| Formula | Case | Functional | Remark | ¹⁷O NMR quadrupolar coupling parameter C_Q [MHz] |
|---|---|---|---|---|
| amorphous InGaZnO4 (cooled at 270 K/ps) | O atom (bonded to 1 In, 1 Ga and 2 Zn; 3.72 Å from the defect) at an O vacancy holding two H (charge 0; as two H on metals; the missing O was bonded to 1 In, 1 Ga and 2 Zn; nearest metals Ga at 1.9 Å, Zn at 2.1 Å, Zn at 3.1 Å, In at 3.3 Å and In at 3.4 Å) | LAK on r²SCAN geometries | such values missed their lab check; a learned potential made the glass; includes a lasting rearrangement of the glass | 3.48 |